Computed values

HSE06 predicts that triclinic ReNa4O5 (P-1, No. 2) has a calculated band gap of 1.69 eV.
HSE06 predicts that trigonal Mg2YbSb2 (P-3m1, No. 164) has a calculated band gap of 0.84 eV.
HSE06 gives tetragonal Ge3O4 (P42/mbc, No. 135) a calculated band gap of 3.18 eV.
HSE06 predicts that trigonal HfGa2Ba3O8 (P-3m1, No. 164) has a calculated band gap of 5.42 eV.
HSE06 predicts that cotunnite-type MnF2 has a calculated band gap of 5.45 eV. Measurements on MnF2 (rutile, P42/mnm) find a band gap of 9.0 eV.
HSE06 predicts that C3H8ClNO2 (P212121) has a calculated band gap of 6.38 eV.
r²SCAN predicts that orthorhombic Pd4SbTe (Cmc21, No. 36) has a calculated band gap of 0.00 eV.
r2SCAN+rVV10 gives C12H14Cl2N2OSZn (P-1) a calculated band gap of 2.94 eV.
r²SCAN gives trigonal IrRhCo (P3m1, No. 156) a calculated band gap of 0.00 eV.
r²SCAN gives Co2Ni2Pt7 (P-1) a calculated band gap of 0.00 eV.
HSE06 predicts that rhombohedral Sn4MgSe5 (R-3m, No. 166) has a calculated band gap of 0.00 eV.
HSE06 gives trigonal CrHgRbF6 (P312, No. 149) a calculated band gap of 4.11 eV.
HSE06 gives tetragonal Cd2BaF7 (I4/mmm, No. 139) a calculated band gap of 0.00 eV.
HSE06 gives tetragonal NbKFr2Te4 (I-42m, No. 121) a calculated band gap of 1.85 eV.
r²SCAN gives orthorhombic MgSe2 (Pnnm, No. 58) a calculated band gap of 1.49 eV.
HSE06 gives K2Ti(IO3)6 (R-3) a calculated band gap of 4.01 eV.
r2SCAN+rVV10 predicts that NaAg2TcCl8 (P2/m) has a calculated band gap of 0.00 eV.
HSE06 predicts that LaO(NO3) (Pmmn) has a calculated band gap of 4.22 eV.
HSE06 predicts that LaAsO4 (I41/a) has a calculated band gap of 6.28 eV.
r2SCAN+rVV10 predicts that trigonal CsGeAsCl6 (P312, No. 149) has a calculated band gap of 3.20 eV.
r2SCAN+U gives monoclinic NpSr2KBr8 (P2/m, No. 10) a calculated band gap of 2.82 eV.
HSE06 gives CsRbAu2 (Amm2) a calculated band gap of 0.30 eV.
HSE06 predicts that monoclinic PuAcCs2S4 (P2/m, No. 10) has a calculated band gap of 2.30 eV.
r²SCAN gives orthorhombic PdY4Ge8 (Pmm2, No. 25) a calculated band gap of 0.00 eV.
HSE06 predicts that hexagonal GaFeDy3Se7 (P63, No. 173) (remark: 4f levels left out) has a calculated band gap of 2.33 eV.
HSE06 predicts that alluaudite-like NaCo3H2As3O12 has a calculated band gap of 3.94 eV.
HSE06 gives triclinic C18H28Cl4N4O10S2Zn (P-1, No. 2) a calculated band gap of 4.42 eV.
HSE06 gives C10H7Br5O2 (Cc) a calculated band gap of 4.18 eV.
r2SCAN+rVV10 predicts that monoclinic PdAs2F8 (C2/m, No. 12) has a calculated band gap of 0.95 eV.
HSE06 predicts that Na5SiAs3 (P21/c) has a calculated band gap of 1.61 eV.
HSE06 predicts that K3(HF)2(HSO4)(SO4) (C2) has a calculated band gap of 7.55 eV.
HSE06 predicts that triclinic RhSO4F (P-1, No. 2) has a calculated band gap of 3.22 eV.